Computed values

With WC, we obtain for a (110)-oriented surface of zinc blende carborundum (9.2 Å film, hydrogen-capped) an ionization energy of 5.1 eV.
Calculations on a Si dopant on an Al site (SiAl) in rhombohedral AlBiO<sub>3</sub> (R3c, no. 161) (1 in 8) with DFT-PBEsol yield a lattice constant a of 5.345 Å, a lattice constant c of 13.20 Å, a mean distance from the doped site to its 6 nearest neighbours of 1.820 Å and a change in volume per atom of -1.012 %.
Calculations on a (010)-oriented surface of sinoite (disilicon dinitride oxide) (8.3 Å film) with HSE06@PBE yield an electron affinity of 2.9 eV.
Calculations on a (100)-oriented surface of GeSiO<sub>4</sub> (Cmmm, no. 65) (12.1 Å film) with PBE+D3(BJ) yield an ionization energy of 7.9 eV.
Calculations on Zn<sub>2</sub>CdMgO<sub>4</sub> (P3m1, no. 156) with DFT-PBE yield a formation energy of -1.6 eV per atom.
Calculations on Ti<sub>3</sub>HfO<sub>8</sub> (Pm, no. 6) with DFT-PBEsol yield a lattice constant a of 6.034 Å, a lattice constant b of 3.790 Å and a lattice constant c of 9.142 Å.
Calculations on HfPbGeSiO8 (P-1) with SevenNet-0 (machine-learned potential) yield a bulk modulus of 192 GPa.
Calculations on keatite (silicon dioxide) with DFT-PBEsol yield a lattice constant a of 7.510 Å, a lattice constant c of 9.100 Å, a density of 2.333 g/cm³, a mean distance to the nearest neighbour of 1.611 Å and a shortest distance between two atoms of 1.608 Å. As measured, SiO2 (P43212) has a = 7.456, c = 8.604 Å (keatite, tetragonal). As measured, SiO2 (hexagonal quartz-like) has a density of 2.65 g/cm³.